First-principles data

r2SCAN-D4//ωB97X-D3(BJ) predicts that the reactant complex of the gas-phase ligand exchange Co(acac)2 + BH3 → CoH(acac) + BH2OC(CH3)(CHC(CH3)(O)) (quartet; acac: acetylacetonate) (remark: not checked against measurements) has a ΔH(298 K) relative to separated reactants of -93.7 kJ/mol.
ωB97M-V//ωB97X-D3(BJ) gives the gas-phase dissociative electron attachment e⁻ + ZnEt(OtBu) → ZnEt + OtBu⁻ (remark: not checked against measurements) a thermochemical reaction threshold ΔE(0 K) of 2.01 eV.
r2SCAN+rVV10 predicts that the band of the antisymmetric C-H stretch of CH3 bonded to C (2 modes per cell) at the reacting site after the step O-H* + Si(nPr)(OMe)3 → O-Si(nPr)(OMe)2* + MeOH on a-SiO2 terminated by OH at an areal density of 4.1 nm⁻² (supercell cross-section 1.5 nm²) (remark: not checked against measurements; one small patch, and a learned potential made the glass; the product may have lower forms) has an IIR per cell (E ⊥ surface) of 16 km/mol.
B3LYP-D4/C-PCM gives TS2 for Zr–O cleavage in ZrF3-OZr(OH)3 (ZrO2 cluster model) by HF + H3O⁺ in water (3 further explicit waters, etchant at 1 mol/L, its parts already together, a path on which the metal first binds the new group; at this point: 2 H transfers) a r(Zr–O_leaving) of 2.300 Å and an imaginary-mode frequency νi (magnitude) of 683 1/cm.